First-principles data

formula, symmetry, functional, result
BeCdS2, Pna21, "PBEsol, with HSE06's band energies", share of electron resistivity from LA and TA phonon scattering (nearest 5%) 0.00 %; electron transport lifetime τtr 36 fs; electron mobility along the highest-mobility axis (full matrix elements) 230 cm2/V·s; abs(S) at ne = 10¹⁸ cm⁻³ (same model) 300 uV/K; DOS effective mass m*d of electrons with HSE06 band energies 0.29 m₀; weighted electron mobility μ(m*_DOS/me)^(3/2) 33 cm2/V·s
BaHfN2, P4/nmm, "PBEsol, with HSE06's band energies", "share of electron resistivity from LA and TA phonon scattering (nearest 5%) 5 %; electron transport lifetime τtr 14 fs; electron mobility along the highest-mobility axis (full matrix elements) 130 cm2/V·s; abs(S) at ne = 10¹⁸ cm⁻³ (same model) 420 uV/K; DOS effective mass m*d of electrons with HSE06 band energies 0.93 m₀; acoustic-phonon contribution to the hole resistivity, to the nearest 5% 5 %"